crystal, functional, stretched C-Si bond length in the TS geometry (bond breaking) [Å], "abs(ν_imag) at the TS, rigid slab [cm-1]", net QTAIM charge on the adsorbate in the transition state [e], zero-point vibrational energy correction to the forward reaction barrier [eV]
EtCp–SiI3 bond cleavage in adsorbed cyclo[C(CH2CH3)(SiI3)CHCHCHCH] on Si-terminated CoSi2(111) (both fragments adsorbed), rev-vdW-DF2, 2.74, 80, -0.89, -0.08